α-Al<sub>2</sub>O<sub>3</sub>, chlorine-vacancy pair (Cl<sub>O</sub>–V<sub>Al</sub>), charge +1, spin 1/2, about C1 symmetry, nucleus: Al with 6 O at 1.80 to 1.98 Å, 1.92 Å from the atom with the most spin / DD-PBE0 on HSE06 geometries (remark: the ground state is unsure; the sign means little, as η is near 1) / e²qQ/h of ²⁷Al: 5.57 MHz
2H-AlN, chlorine dopant on a nitrogen site, charge +1, spin 1/2, about Cs symmetry, nucleus: Al with 4 N at 1.90 to 1.93 Å and 1 Al at 2.59 Å, 2.59 Å from the atom with the most spin, mean of 2 alike / hybrid DFT (HSE06) / e²qQ/h of ²⁷Al: 2.68 MHz / electric field gradient asymmetry parameter: 0.60 / Voronoi spin population of the atom: 0.109 electrons / s-orbital spin population in the atom's PAW sphere: 0.001 electrons / integrated p spin density inside the atomic PAW sphere: 0.017 electrons / integrated d spin density inside the atomic PAW sphere: 0.015 electrons